Relaxed structures from a DFT study of one triplet O2 molecule in amorphous Ta2O5

They can include metastable forms, forms that only their symmetry keeps from distorting, and reference structures, such as a clean host or a free molecule. Many lattices were held, and may come from another functional. Learned potentials proposed many of the starting structures, and made any amorphous part.

A cell of the film with one added O2 (77 O and 30 Ta atoms, net moment 2 μB), relaxed in r2SCAN+rVV10:
107
Lattice="11.4141 -0.3485 -0.2164 -0.3485 11.3218 0.1298 -0.2164 0.1297 11.1286" pbc="T T T"
Ta 9.731 8.229 -0.087
O 3.347 2.247 0.016
O 9.561 10.369 0.021
O 10.362 6.476 0.148
O 8.614 4.303 0.27
Ta 5 10.034 0.512
Ta 0.328 0.063 0.555
Ta 8.56 0.566 0.56
O 6.127 5.509 0.716
O 6.842 10.744 1.044
O -0.091 3.699 1.161
Ta 6.9 3.809 1.345
Ta 10.343 4.91 1.315
O 7.806 2.056 1.384
O 8.635 8.272 1.428
O 10.302 0.769 1.508
O 5.202 3.03 1.556
O 4.614 -0.113 1.815
O 5.048 8.589 1.801
O 1.492 1.68 1.945
Ta 3.357 2.565 1.936
O 2.752 4.286 2.157
O 0.581 10.46 2.238
O 0.562 5.907 2.283
Ta -0.061 2.519 2.784
O 9.874 3.518 2.809
O 9.26 5.932 2.789
O 2.145 7.953 2.833
Ta 2.369 6.037 2.938
O 4.257 6.357 3.038
O 10.835 8.033 2.982
O 7.236 4.309 3.061
Ta 8.991 7.893 3.313
Ta 5.29 7.939 3.532
O 3.778 1.797 3.577
O 7.079 7.465 3.7
Ta 1.101 9.307 3.662
Ta 4.623 -0.008 3.751
O 8.731 9.814 3.862
O 10.637 0.99 4.008
O 5.405 9.803 4.043
O 2.602 10.399 4.029
O 0.85 3.411 4.186
Ta 8.862 4.52 4.223
O 6.28 1.072 4.281
O 2.044 5.754 4.754
O 8.45 2.841 4.966
O 10.557 4.86 5.115
O -0.109 10.135 5.06
Ta 9.624 10.86 5.098
O 9.5 7.546 5.244
O 4.162 7.906 5.191
O 7.866 5.447 5.566
O 1.312 8.161 5.605
Ta 7.022 1.891 5.726
O 4.321 -0.002 5.819
O 1.802 0.85 5.858
Ta 0.795 4.378 5.887
O 8.641 0.533 6.061
O 5.669 3.15 6.135
O 2.521 3.344 6.237
Ta 2.943 6.989 6.234
O 4.159 5.469 6.336
O 0.778 0.869 6.528
Ta -0.284 8.8 6.678
O 9.828 9.823 6.757
Ta 8.609 6.61 6.852
Ta 4.096 3.716 7.057
O 7.36 7.902 7.131
O -0.065 3.424 7.209
O 1.521 5.708 7.211
O 6.526 0.717 7.283
O 10.38 7.016 7.502
O 7.996 2.659 7.742
Ta 4.416 11.23 7.677
O 5.206 9.528 7.91
O 3.117 7.426 8.045
Ta 8.534 0.706 8.103
O 4.257 1.846 8.109
O 0.781 9.378 8.083
O 10.328 1.014 8.228
O 8.202 5.356 8.31
O 2.734 10.793 8.645
O 1.788 2.089 8.727
O 7.697 10.314 8.742
O 3.859 4.593 8.775
Ta 6.635 8.667 8.855
Ta 0.099 2.906 9.114
O 5.865 6.816 9.13
Ta 2.123 6.061 9.215
Ta 8.143 3.789 9.308
O 9.973 3.581 9.497
O 1.07 4.56 9.598
O 8.416 8.029 9.639
Ta 3.164 1.236 9.699
Ta 1.627 9.471 9.833
O 1.228 7.54 9.922
O 8.158 1.478 9.957
O 6.266 3.87 9.982
Ta 5.123 5.5 10.149
O 4.867 0.263 10.152
O 5.939 9.081 10.52
O 0.01 1.77 10.659
O 3.377 6.081 10.684
O 3.202 9.273 10.835
O 1.517 11.319 10.765
O -0.102 9.59 10.878

A cell of the film with one added O2 (77 O and 30 Ta atoms, net moment 2 μB), relaxed in r2SCAN+rVV10:
107
Lattice="11.4141 -0.3485 -0.2164 -0.3485 11.3218 0.1298 -0.2164 0.1297 11.1286" pbc="T T T"
O 3.32 2.272 -0.017
O 9.57 10.362 -0.006
O 10.342 6.47 0.118
O 8.655 4.286 0.214
Ta 8.586 0.546 0.524
Ta 5.012 10.042 0.522
Ta 0.336 0.051 0.554
O 6.14 5.516 0.698
O 6.872 10.728 1.007
O -0.07 3.704 1.131
Ta 6.922 3.78 1.249
O 7.814 2.035 1.334
Ta 10.354 4.906 1.288
O 8.659 8.272 1.437
O 10.309 0.76 1.509
O 5.203 3.041 1.52
O 4.649 -0.109 1.835
O 5.163 8.653 1.825
O 1.5 1.683 1.892
Ta 3.35 2.615 1.894
O 2.749 4.337 2.111
O 0.565 5.948 2.216
O 0.555 10.488 2.269
Ta -0.035 2.515 2.756
O 9.918 3.513 2.784
O 9.303 5.951 2.789
O 4.187 6.526 2.849
O 7.37 4.285 2.932
Ta 2.348 6.086 2.913
O 2.08 8 2.864
O 10.834 8.075 3.052
Ta 8.995 7.893 3.326
O 3.73 1.81 3.527
Ta 5.297 7.981 3.556
O 7.084 7.493 3.734
Ta 1.088 9.36 3.704
Ta 4.601 0.04 3.761
O 8.753 9.838 3.842
O 10.677 1.03 4.039
O 2.598 10.438 4.041
O 0.915 3.42 4.12
O 4.821 4.266 4.11
O 5.366 9.821 4.1
Ta 8.921 4.508 4.199
O 6.216 1.136 4.335
O 5.593 5.147 4.455
O 2.083 5.758 4.741
O 8.417 2.858 4.947
O 10.613 4.82 5.081
O -0.064 10.241 5.134
Ta 9.621 10.891 5.082
O 4.15 7.83 5.192
O 9.517 7.591 5.269
O 7.947 5.465 5.532
O 1.294 8.187 5.651
O 4.239 0.057 5.834
Ta 7.023 1.914 5.776
Ta 0.848 4.321 5.858
O 8.614 0.543 6.033
O 2.545 3.272 6.219
O 5.712 3.173 6.316
Ta 2.905 6.977 6.265
O 4.1 5.46 6.487
Ta -0.29 8.857 6.715
O 9.812 9.882 6.765
Ta 8.63 6.624 6.851
O -0.036 3.341 7.144
Ta 4.072 3.672 7.135
O 7.349 7.885 7.11
O 1.506 5.669 7.204
O 6.518 0.683 7.291
O 10.38 7.057 7.53
O 8.017 2.622 7.715
Ta 4.399 11.211 7.667
O 5.194 9.5 7.85
Ta 8.545 0.658 8.082
O 4.255 1.814 8.14
O 3.043 7.442 8.081
O 0.745 9.416 8.144
O 10.344 0.959 8.177
O 8.207 5.338 8.28
O 1.779 1.995 8.677
O 7.687 10.277 8.722
O 2.763 10.735 8.684
Ta 6.603 8.643 8.829
O 3.822 4.526 8.855
Ta 0.111 2.845 9.058
O 5.835 6.79 9.097
Ta 2.097 6.036 9.232
Ta 8.162 3.77 9.273
O 9.986 3.541 9.428
O 1.069 4.506 9.568
O 8.379 8.011 9.639
Ta 3.159 1.203 9.714
O 8.178 1.452 9.918
Ta 1.636 9.429 9.874
O 6.286 3.859 9.997
O 1.197 7.507 9.96
O 4.863 0.283 10.182
Ta 5.11 5.494 10.153
O 5.897 9.077 10.479
O -0.003 1.741 10.627
O 3.369 6.097 10.682
O 1.524 11.292 10.791
O 3.2 9.255 10.901
O -0.095 9.565 10.915
Ta 9.5 8.351 11.026

A cell of the film with one added O2 (77 O and 30 Ta atoms, net moment 2 μB), relaxed in r2SCAN+rVV10:
107
Lattice="11.4141 -0.3485 -0.2164 -0.3485 11.3218 0.1298 -0.2164 0.1297 11.1286" pbc="T T T"
Ta 9.728 8.243 -0.056
O 3.308 2.331 0.055
O 9.566 10.366 0.056
O 10.405 6.508 0.195
O 8.695 4.319 0.294
Ta 5.056 10.072 0.449
Ta 0.333 0.065 0.565
Ta 8.575 0.617 0.576
O 6.269 5.613 0.637
O 6.867 10.785 1.032
O -0.041 3.721 1.202
Ta 6.932 3.877 1.288
O 7.784 2.093 1.385
Ta 10.443 4.962 1.39
O 8.609 8.247 1.443
O 10.307 0.782 1.529
O 5.18 3.193 1.519
O 5.27 8.602 1.686
O 1.521 1.711 1.969
Ta 3.36 2.667 1.977
O 4.305 11.092 1.964
O 0.662 5.945 2.322
O 0.548 10.528 2.287
O 2.699 4.306 2.406
O 4.267 6.326 2.388
O 2.08 8.068 2.718
Ta -0.053 2.502 2.779
O 9.912 3.526 2.84
O 9.316 5.932 2.849
O 7.251 4.373 3.017
Ta 2.48 6.185 3.024
O 10.791 8.1 2.999
Ta 5.256 7.768 3.303
Ta 8.95 7.876 3.336
O 3.869 1.755 3.509
Ta 4.601 -0.08 3.743
O 7.046 7.373 3.669
Ta 1.056 9.339 3.67
O 8.677 9.791 3.884
O 10.587 0.974 4.029
O 5.102 9.518 4.112
O 2.531 10.479 4.127
O 6.378 0.84 4.179
Ta 8.829 4.472 4.229
O 0.839 3.265 4.259
O 3.723 7.244 4.512
O 1.923 5.609 4.787
O 8.318 2.797 4.917
O -0.094 10.208 5.124
Ta 9.593 10.843 5.102
O 10.512 4.765 5.173
O 9.497 7.561 5.259
O 1.194 8.09 5.549
O 7.877 5.437 5.579
Ta 6.953 1.753 5.657
O 4.459 0.309 5.829
Ta 0.757 4.275 5.872
O 8.616 0.525 6.074
O 5.637 3.06 6.055
Ta 2.836 6.799 6.203
O 3.674 8.896 6.164
O 2.532 3.284 6.297
O 4.18 5.435 6.32
O 2.856 9.711 6.613
Ta -0.285 8.815 6.704
O 9.832 9.841 6.787
Ta 8.62 6.611 6.854
Ta 4.122 3.664 7.062
O 7.375 7.922 7.103
O -0.064 3.332 7.236
O 1.501 5.662 7.209
O 6.552 0.782 7.371
O 10.387 7.022 7.514
Ta 4.772 0.016 7.597
O 8.06 2.704 7.769
O 5.271 9.656 7.948
O 3.131 7.289 8.025
Ta 8.58 0.76 8.111
O 0.816 9.366 8.113
O 10.379 0.982 8.236
O 4.287 1.907 8.193
O 8.224 5.395 8.338
O 1.798 2.017 8.727
O 7.763 10.352 8.74
O 2.754 10.855 8.733
O 3.929 4.592 8.762
Ta 6.701 8.719 8.823
Ta 0.135 2.904 9.127
O 5.876 6.876 9.077
Ta 8.208 3.818 9.331
Ta 2.179 6.054 9.251
O 10.041 3.613 9.501
O 1.147 4.519 9.6
O 8.451 8.041 9.641
Ta 3.156 1.278 9.778
Ta 1.645 9.485 9.873
O 8.214 1.515 9.975
O 6.327 3.889 10.019
O 1.292 7.549 9.954
O 4.907 0.332 10.149
Ta 5.192 5.544 10.114
O 6.003 9.126 10.482
O 0.013 1.77 10.68
O 3.446 6.072 10.685
O 3.254 9.285 10.825
O -0.085 9.604 10.903
O 1.556 11.326 10.854

A cell of the film with one added O2 (77 O and 30 Ta atoms, net moment 2 μB), relaxed in r2SCAN+rVV10:
107
Lattice="11.4141 -0.3485 -0.2164 -0.3485 11.3218 0.1298 -0.2164 0.1297 11.1286" pbc="T T T"
Ta 9.759 8.298 -0.008
O 9.56 10.443 0.022
O 3.3 2.334 0.066
O 10.383 6.538 0.209
O 8.616 4.345 0.274
Ta 5.019 10.113 0.481
Ta 0.316 0.13 0.568
Ta 8.54 0.652 0.56
O 6.186 5.619 0.631
O 6.843 10.812 1.039
O -0.114 3.739 1.181
Ta 6.866 3.899 1.311
O 7.738 2.123 1.378
Ta 10.381 4.985 1.38
O 10.253 0.827 1.529
O 8.651 8.371 1.482
O 5.135 3.192 1.564
O 5.097 8.588 1.697
O 1.457 1.72 1.951
Ta 3.308 2.666 1.999
O 4.307 11.1 2.002
O 0.595 5.927 2.33
O 0.467 10.543 2.289
O 2.641 4.314 2.399
O 4.255 6.257 2.545
O 1.991 8.063 2.606
Ta -0.109 2.548 2.77
O 9.858 3.567 2.837
O 9.267 5.969 2.835
O 7.196 4.406 3.03
Ta 2.405 6.212 3.022
O 10.778 8.062 3.019
Ta 5.205 7.786 3.312
Ta 8.922 7.924 3.367
O 3.79 1.735 3.531
O 7.038 7.4 3.499
Ta 1.019 9.335 3.633
O 8.628 9.83 3.908
Ta 4.213 11.222 3.935
O 10.542 1.024 4.022
O 5.125 9.543 4.124
O 2.497 10.441 4.077
O 0.784 3.313 4.248
Ta 8.791 4.545 4.229
O 6.259 0.906 4.325
O 3.535 7.46 4.5
O 1.829 5.67 4.771
O 8.316 2.858 4.913
O -0.136 10.244 5.094
Ta 9.567 10.894 5.1
O 10.468 4.822 5.184
O 9.492 7.627 5.281
O 7.868 5.533 5.579
O 1.215 8.196 5.587
Ta 6.95 1.864 5.718
O 5.827 7.239 5.705
O 4.271 -0.015 5.879
Ta 0.707 4.303 5.874
O 8.605 0.583 6.084
O 5.577 3.119 6.078
Ta 2.746 6.882 6.17
O 2.441 3.274 6.287
O 4.027 5.425 6.253
O 5.06 7.821 6.462
Ta -0.293 8.912 6.709
O 9.829 9.935 6.805
Ta 8.695 6.628 6.902
Ta 4.03 3.689 7.05
O -0.134 3.376 7.24
O 1.453 5.693 7.199
O 6.496 0.775 7.325
O 7.583 8.017 7.261
O 10.457 7.058 7.512
Ta 4.736 -0.028 7.613
O 7.991 2.72 7.747
O 3.001 7.441 7.965
O 5.233 9.636 8.045
Ta 8.546 0.787 8.106
O 0.79 9.456 8.113
O 4.242 1.906 8.156
O 10.337 1.028 8.265
O 8.218 5.403 8.343
O 1.77 2.099 8.739
O 3.862 4.652 8.731
O 2.714 10.866 8.702
O 7.705 10.413 8.815
Ta 6.704 8.747 8.928
Ta 0.094 2.96 9.131
O 5.861 6.897 9.053
Ta 2.115 6.122 9.211
Ta 8.148 3.826 9.348
O 9.984 3.643 9.505
O 1.086 4.599 9.597
O 8.443 8.085 9.729
Ta 3.132 1.314 9.759
O 1.231 7.597 9.945
Ta 1.625 9.527 9.866
O 8.159 1.583 9.967
O 6.251 3.921 9.98
Ta 5.14 5.578 10.091
O 4.871 0.348 10.166
O 3.398 6.149 10.639
O 6.002 9.101 10.589
O -0.007 1.833 10.682
O 3.235 9.326 10.806
O 1.532 11.375 10.836
O -0.085 9.655 10.921

A cell of the film with one added O2 (77 O and 30 Ta atoms, net moment 2 μB), relaxed in r2SCAN+rVV10:
107
Lattice="10.9757 0.3254 0.1783 0.3258 10.6961 0.3065 0.1779 0.3026 11.4036" pbc="T T T"
Ta 8.621 6.438 0.326
O 10.55 2.425 0.428
O 1.094 4.454 0.445
O 1.532 10.485 0.386
O 7.249 2.14 0.632
Ta 4.289 6.001 0.774
O 10.36 6.903 1.13
O 3.376 4.563 1.434
O 2.307 7.082 1.409
O 7.562 7.649 1.439
O 6.637 10.243 1.394
Ta 0.426 0.719 1.548
O 9.375 0.7 1.6
O 4.71 1.638 1.718
O 7.923 5.154 1.727
O 1.693 2.05 1.783
Ta 6.005 8.604 1.939
O 4.075 9.074 2.1
Ta 1.764 3.884 2.264
O 5.143 6.536 2.498
Ta 2.466 8.378 2.825
O 1.567 9.996 2.926
O 11.008 4.863 2.963
Ta 8.653 1.057 3.41
O 6.794 1.157 3.436
O 8.713 3.031 3.421
O 3.339 3.117 3.43
Ta 5.093 2.091 3.525
O 6.1 3.697 3.477
Ta 7.827 4.636 3.467
O 0.758 7.45 3.54
O 10.717 1.411 3.58
O 2.119 5.165 3.791
O 6.123 8.639 3.874
O 9.036 9.879 4.229
O 9.186 5.938 4.252
O 3.413 7.697 4.266
Ta 11.205 6.168 4.406
O 4.699 0.267 4.631
O 1.198 2.794 4.634
Ta 4.991 6.617 4.576
O 6.842 5.945 4.738
Ta 2.753 3.813 5.235
Ta 0.241 1.203 5.32
O 9.058 1.195 5.355
O 4.4 2.524 5.379
O 4.123 5.211 5.404
Ta 6.083 9.387 5.702
O 2.075 0.674 5.82
O 1.008 5.083 5.926
O 10.282 7.145 6.047
O 8.509 4.345 6.128
O 5.281 7.689 6.088
O 1.941 8.348 6.128
O 7.908 8.348 6.05
Ta 9.289 9.946 6.139
Ta 8.39 6.352 6.154
O 11.128 10.284 6.156
Ta 3.822 0.949 6.434
O 7.32 10.703 6.468
O 10.612 2.56 6.905
O 2.854 3.078 7.074
O 2.483 8.847 7.1
O 4.872 9.914 7.146
O 6.947 6.246 7.437
O 8.159 2.111 7.609
Ta 0.322 6.061 7.583
O 2.316 6.33 7.629
O 5.3 1.688 7.755
Ta 9.279 3.689 7.809
O 9.374 5.824 7.852
Ta 6.958 0.799 8.084
O 10.933 8.199 8.247
O 9.083 10.204 8.158
O 3.098 0.902 8.355
O 11.157 4.473 8.501
O 4.743 4.565 8.491
O 0.699 10.556 8.838
Ta 3.462 2.794 8.953
O 7.65 4.131 8.955
Ta 3.478 5.947 8.966
O 4.995 7.193 8.995
O 6.679 9.664 9.036
Ta 6.505 5.534 9.118
Ta 10.269 9.461 9.543
O 2.507 4.344 9.6
O 3.282 9.265 9.631
O 9.776 2.852 9.657
O 0.684 6.046 9.712
O 1.775 2.139 9.86
Ta 5.149 9.061 9.888
Ta 2.125 10.771 9.925
O 7.203 1.262 9.955
Ta 0.343 3.891 10.293
O 7.521 6.547 10.321
O 4.691 2.572 10.382
O 9.293 8.22 10.499
O 0.897 8.629 10.581
O 3.106 6.656 10.71
O 5.108 10.693 10.904
O 9.769 10.861 10.853
O 9.744 5.125 10.999
O 5.427 5.346 10.96
Ta 9.008 1.852 11.13
Ta 1.137 6.952 11.354
Ta 5.791 1.446 11.492
O 5.384 8.108 11.567

A cell of the film with one added O2 (77 O and 30 Ta atoms, net moment 2 μB), relaxed in r2SCAN+rVV10:
107
Lattice="10.9757 0.3254 0.1783 0.3258 10.6961 0.3065 0.1779 0.3026 11.4036" pbc="T T T"
O 10.577 2.419 0.394
O 1.106 4.434 0.409
O 1.553 10.519 0.39
O 7.199 2.191 0.587
Ta 4.295 6.014 0.76
O 10.358 6.762 1.084
O 6.645 10.215 1.343
O 3.38 4.561 1.394
O 2.299 7.094 1.414
O 7.47 7.524 1.414
Ta 0.402 0.712 1.567
O 9.305 0.905 1.677
O 4.706 1.598 1.713
O 7.975 5.071 1.723
O 1.653 2.049 1.803
O 10.645 9.27 1.794
Ta 6 8.595 1.934
O 9.492 8.956 2.036
O 4.09 9.048 2.123
Ta 1.778 3.888 2.234
O 5.083 6.538 2.52
Ta 2.474 8.385 2.869
O 1.685 10.052 2.95
O 11.026 4.842 2.974
O 3.339 3.118 3.397
Ta 8.665 1.081 3.53
O 6.806 1.168 3.453
Ta 5.089 2.077 3.512
O 6.096 3.685 3.458
Ta 7.814 4.633 3.486
O 10.741 1.353 3.635
O 8.724 3.045 3.598
O 0.768 7.441 3.561
O 2.127 5.152 3.786
O 6.152 8.647 3.871
Ta 0.238 5.831 4.24
O 9.192 5.943 4.255
O 9.029 9.89 4.31
O 3.373 7.75 4.367
O 4.72 0.258 4.64
Ta 4.962 6.626 4.591
O 1.233 2.724 4.704
O 6.829 5.947 4.719
Ta 2.752 3.796 5.218
Ta 0.272 1.131 5.382
O 4.373 2.503 5.353
O 4.123 5.213 5.425
O 9.141 1.117 5.468
Ta 6.102 9.384 5.704
O 2.084 0.587 5.903
O 1.022 5.1 5.939
O 10.292 7.175 6.04
O 8.51 4.34 6.124
O 5.315 7.68 6.095
O 7.924 8.318 6.079
Ta 8.388 6.346 6.151
Ta 9.372 9.848 6.209
O 11.217 10.159 6.156
Ta 3.837 0.926 6.447
O 7.343 10.665 6.486
O 10.635 2.538 6.935
O 2.863 3.081 7.062
O 4.851 9.879 7.143
O 6.927 6.212 7.411
O 8.153 2.126 7.596
Ta 0.316 6.104 7.587
O 2.284 6.585 7.585
O 5.316 1.683 7.726
Ta 9.288 3.689 7.795
O 9.371 5.84 7.839
Ta 6.977 0.797 8.071
O 9.091 10.237 8.194
O 10.831 8.23 8.254
O 3.121 0.935 8.377
O 11.154 4.496 8.472
O 4.703 4.614 8.47
Ta 3.469 2.843 8.932
O 7.643 4.129 8.942
Ta 3.432 6.032 8.899
O 0.69 10.572 8.888
O 4.988 7.201 8.981
O 6.666 9.667 9.043
Ta 6.487 5.523 9.097
O 2.481 4.401 9.512
O 9.78 2.842 9.633
O 3.249 9.268 9.562
Ta 10.252 9.475 9.614
O 0.686 6.068 9.685
O 1.781 2.189 9.849
O 7.202 1.249 9.948
Ta 5.121 9.082 9.869
Ta 2.144 10.802 9.93
Ta 0.366 3.875 10.253
O 7.545 6.552 10.252
O 4.696 2.6 10.366
O 9.271 8.254 10.584
O 0.882 8.607 10.587
O 3.11 6.653 10.687
O 9.733 5.087 10.942
O 5.053 10.71 10.886
O 9.768 10.892 10.931
O 5.475 5.365 10.984
Ta 8.992 1.905 11.139
Ta 1.15 6.93 11.358
Ta 5.779 1.446 11.469
O 5.345 8.127 11.547
Ta 8.777 6.662 11.699

A cell of the film with one added O2 (77 O and 30 Ta atoms, net moment 2 μB), relaxed in r2SCAN+rVV10:
107
Lattice="10.9757 0.3254 0.1783 0.3258 10.6961 0.3065 0.1779 0.3026 11.4036" pbc="T T T"
O 1.093 4.492 0.442
O 1.566 10.514 0.442
O 10.52 2.453 0.506
O 7.222 2.122 0.609
Ta 4.331 6 0.759
O 10.38 6.957 1.109
O 2.354 7.169 1.385
O 7.57 7.687 1.385
O 6.604 10.238 1.392
O 3.346 4.638 1.482
O 9.369 0.697 1.649
Ta 0.432 0.761 1.584
O 4.667 1.581 1.676
O 7.956 5.192 1.677
O 1.669 2.122 1.79
Ta 5.987 8.6 1.96
O 4.089 9.106 2.126
Ta 1.734 3.953 2.269
O 5.145 6.556 2.494
Ta 2.463 8.436 2.862
O 10.98 4.946 2.958
O 1.622 10.087 3.004
O 6.007 3.71 3.249
O 6.78 1.191 3.45
Ta 5.071 2.07 3.439
O 3.289 3.125 3.398
Ta 7.728 4.661 3.392
O 0.752 7.495 3.406
Ta 8.656 1.077 3.496
O 8.631 3.064 3.507
O 10.706 1.487 3.591
O 2.034 5.152 3.898
O 6.097 8.587 3.886
O 8.937 9.86 4.168
O 9.14 5.849 4.337
O 3.342 7.709 4.319
Ta 11.121 6.28 4.385
Ta 4.946 6.602 4.591
O 6.79 5.866 4.735
O 1.17 2.765 4.802
O 5.012 10.899 4.953
Ta 2.755 3.742 5.208
Ta 0.258 1.048 5.336
O 4.304 2.425 5.3
O 9.146 1.056 5.381
O 4.108 5.171 5.396
O 6.832 3.038 5.674
O 10.05 7.699 5.678
Ta 6.025 9.351 5.723
O 2.085 0.539 5.854
O 0.688 5.356 5.986
O 7.723 8.298 6.046
Ta 9.406 9.632 6.006
O 11.251 10.112 5.98
O 5.224 7.627 6.109
Ta 8.408 6.443 6.185
Ta 3.811 0.881 6.453
O 6.217 3.724 6.478
O 8.849 4.495 6.468
O 7.327 10.612 6.453
O 10.725 2.32 7.029
O 2.893 3.049 7.07
O 4.825 9.833 7.204
O 6.947 6.147 7.438
O 2.4 6.446 7.545
O 5.361 1.554 7.711
O 8.235 1.917 7.66
Ta 0.346 6.204 7.744
O 9.431 6.595 7.817
Ta 9.372 3.404 7.886
Ta 6.963 0.614 8.045
O 9.156 10.024 8.029
O 11.283 8.392 8.225
O 3.095 0.904 8.389
O 4.734 4.551 8.54
O 10.953 4.575 8.548
Ta 3.476 5.968 8.921
O 0.713 10.643 8.891
Ta 3.405 2.805 8.97
O 7.767 4.117 8.979
O 5.032 7.151 9.008
Ta 6.552 5.467 9.13
O 6.737 9.543 9.06
O 2.425 4.367 9.513
Ta 10.327 9.501 9.486
O 3.275 9.224 9.558
O 0.739 6.111 9.726
O 9.838 2.786 9.766
O 1.762 2.146 9.902
Ta 5.135 9.008 9.853
O 7.187 1.179 9.95
Ta 2.152 10.743 9.973
Ta 0.319 3.906 10.335
O 7.531 6.571 10.289
O 4.671 2.559 10.362
O 9.404 8.18 10.393
O 0.965 8.709 10.61
O 3.13 6.618 10.701
O 5.086 10.662 10.842
O 9.757 10.814 10.854
O 9.757 5.163 11.012
O 5.5 5.302 11.02
Ta 9.001 1.79 11.205
Ta 5.784 1.401 11.423
Ta 1.185 7.035 11.39
O 5.357 8.114 11.564
Ta 8.813 6.809 11.684

A cell of the film with one added O2 (77 O and 30 Ta atoms, net moment 2 μB), relaxed in r2SCAN+rVV10:
107
Lattice="10.9757 0.3254 0.1783 0.3258 10.6961 0.3065 0.1779 0.3026 11.4036" pbc="T T T"
Ta 5.619 1.04 0.141
Ta 8.668 6.465 0.356
O 1.721 10.439 0.421
O 10.627 2.371 0.455
O 1.131 4.453 0.463
O 6.247 3.536 0.694
Ta 4.19 6.083 0.758
O 7.591 1.518 1.193
O 10.379 6.942 1.188
O 3.438 4.54 1.382
O 2.327 7.039 1.447
O 7.571 7.633 1.447
O 6.553 10.118 1.387
O 9.693 0.415 1.497
Ta 0.599 0.655 1.578
O 4.796 1.591 1.791
O 1.802 2.061 1.808
O 8.033 5.224 1.87
Ta 5.988 8.501 2.012
O 4.069 9 2.146
Ta 1.839 3.884 2.273
O 5.099 6.529 2.508
Ta 2.484 8.332 2.926
O 11.069 4.832 3.002
Ta 8.627 1.037 3.112
O 1.696 10.009 3.058
O 8.747 2.984 3.356
O 3.436 3.16 3.446
O 10.692 1.417 3.513
O 6.174 3.683 3.547
O 0.758 7.438 3.545
Ta 5.172 2.08 3.596
Ta 7.918 4.612 3.57
O 6.802 1.101 3.652
O 2.185 5.168 3.804
O 6.104 8.604 3.939
O 9.059 9.927 4.104
Ta 0.299 5.815 4.255
O 9.262 5.948 4.291
O 3.385 7.691 4.406
O 1.29 2.731 4.615
Ta 5.026 6.618 4.63
O 6.883 5.976 4.77
O 4.98 10.878 5.023
Ta 0.227 1.185 5.254
O 9.052 1.216 5.256
Ta 2.809 3.789 5.252
O 4.426 2.463 5.42
O 4.187 5.183 5.438
Ta 6.074 9.395 5.778
O 2.062 0.619 5.885
O 1.111 5.043 5.957
O 7.971 8.401 5.985
Ta 9.294 10.053 6.033
O 8.541 4.383 6.133
O 10.386 7.11 6.073
O 5.3 7.681 6.149
O 11.16 10.26 6.097
Ta 8.474 6.402 6.172
Ta 3.787 0.917 6.489
O 7.295 10.724 6.57
O 10.616 2.575 6.829
O 2.893 3.027 7.085
O 4.893 9.891 7.288
O 7.042 6.388 7.468
Ta 0.416 6.037 7.597
O 2.389 6.469 7.638
O 8.266 2.069 7.691
O 5.373 1.715 7.821
Ta 9.344 3.694 7.831
O 9.45 5.831 7.867
Ta 6.998 0.829 8.135
O 9.149 10.143 8.095
O 11.086 8.191 8.223
O 3.171 0.931 8.422
O 4.785 4.612 8.419
O 11.208 4.443 8.523
O 7.638 4.172 8.812
O 5.047 7.294 8.938
O 0.739 10.559 8.853
Ta 3.529 2.839 8.993
Ta 3.543 6.004 8.975
Ta 6.53 5.589 9.074
O 6.781 9.761 9.226
Ta 10.327 9.417 9.456
O 2.567 4.405 9.587
O 3.304 9.292 9.596
O 9.762 2.903 9.716
O 0.681 6.034 9.727
O 1.81 2.176 9.876
Ta 5.169 9.081 9.87
Ta 2.172 10.798 9.937
O 7.229 1.457 10.13
Ta 0.36 3.883 10.332
O 4.694 2.561 10.442
O 7.513 6.485 10.398
O 9.357 8.159 10.444
O 0.914 8.647 10.604
O 3.059 6.787 10.67
O 5.208 5.517 10.76
O 9.771 10.817 10.754
O 5.055 10.732 10.958
O 9.783 5.133 11.076
Ta 9.12 1.731 11.202
O 7.394 4.016 11.363
Ta 1.125 6.971 11.356
O 5.377 8.14 11.551
